First-principles data

Task: estimate the DFT (PBEsol) result for nickel diarsenide [C2/c, no. 15].
Answer: shortest distance from As to its first shell of neighbours 2.284 Å and longest distance from As to its first shell of neighbours 2.487 Å

Q: What does DFT (PBEsol) give for In<sub>2</sub>GaPAs<sub>2</sub> [Cm, no. 8]?
A: The shortest distance from As to its first shell of neighbours is 2.464 Å and the longest distance from As to its first shell of neighbours is 2.650 Å.

Q: What does r2SCAN meta-GGA give for In<sub>2</sub>GaAs<sub>2</sub>Sb [Cm, no. 8]?
A: The shortest distance from As to its first shell of neighbours is 2.456 Å and the longest distance from As to its first shell of neighbours is 2.653 Å.

Task: estimate the r2SCAN meta-GGA result for GaAl<sub>3</sub>As<sub>4</sub> [Cm, no. 8].
Answer: shortest distance from As to its first shell of neighbours 2.452 Å and longest distance from As to its first shell of neighbours 2.467 Å

Q: What does DFT (PBE) give for In<sub>5</sub>AlP<sub>2</sub>As<sub>4</sub> [Pm, no. 6]?
A: The shortest distance from As to its first shell of neighbours is 2.487 Å and the longest distance from As to its first shell of neighbours is 2.682 Å.

Q: What does DFT (PBE) give for AgHgAsS3 [Cc]?
A: The shortest distance from As to its first shell of neighbours is 2.282 Å and the longest distance from As to its first shell of neighbours is 2.330 Å.

Task: estimate the DFT (PBEsol) result for InGaAsSb [Pm, no. 6].
Answer: shortest distance from As to its first shell of neighbours 2.452 Å and longest distance from As to its first shell of neighbours 2.648 Å

Q: What does r2SCAN meta-GGA give for In<sub>4</sub>Ga<sub>3</sub>P<sub>6</sub>As [Cm, no. 8]?
A: The shortest distance from As to its first shell of neighbours is 2.456 Å and the longest distance from As to its first shell of neighbours is 2.633 Å.

Q: What does DFT (PBE) give for Ga3PAs2 [Cm]?
A: The shortest distance from As to its first shell of neighbours is 2.454 Å and the longest distance from As to its first shell of neighbours is 2.500 Å.

Task: estimate the DFT (PBEsol) result for GeSiAs2O [Cc].
Answer: shortest distance from As to its first shell of neighbours 2.372 Å and longest distance from As to its first shell of neighbours 2.466 Å

Task: estimate the r2SCAN meta-GGA result for Nb<sub>3</sub>AsP<sub>2</sub> [C2, no. 5] (+2.4% (100) biaxial strain) (remark: doubtful: the k-mesh, or the interpolation on it, may be too coarse).
Answer: shortest distance from As to its first shell of neighbours 2.588 Å

Q: What does r2SCAN meta-GGA give for B<sub>2</sub>NAs [Pm, no. 6]?
A: The shortest distance from As to its first shell of neighbours is 1.933 Å and the longest distance from As to its first shell of neighbours is 2.287 Å.